Calculated properties

At the r2SCAN meta-GGA level, Ga3NAs2 (P3m1, No. 156) shows a D(E) averaged from about 0.4 eV below to about 0.4 eV above EF of 0.075 states/eV per atom.
At the r²SCAN-L level, RePd6Au2 (C2/m, No. 12) shows a D(E) averaged from about 0.2 eV below to about 0.2 eV above EF of 1.121 states/eV per atom.